Calculated properties

Compound  Space group  Method  Remark  Energy of mixing from VZn8 and VPt8 in the I4/mmm structure [meV/atom]
VZn3Pt5  Imm2  r²SCAN  doubtful: the cell and its end members may not have kept one structure  -265.1
VZn5Pt3  Imm2  HSE  doubtful: the cell and its end members may not have kept one structure  -414.6